Computed values

PET-OMat-S (machine-learned potential) gives tetragonal Pt2Fe3 in I4/mmm a volume of 13.7 Å³/atom.
r²SCAN predicts that a lanthanum dopant on a calcium site (9-fold site) in orthorhombic CdCu2Ca5 in Fmmm (1 in 20) has a substitutional energy of 0.14 eV.
PBEsol predicts that Bi substituting for Mg in MgZnSn2As4 in I-4 (1 in 5) has a calculated energy of the lowest unoccupied state relative to the highest occupied state of 0.000 eV.
PET-MAD-S 1.6 (machine-learned potential) predicts that an orthorhombic SnZn5Sc6(0 1 0) slab in Cmmm (21.3 Å film) has a surface energy per unit area of 1.55 J m-2.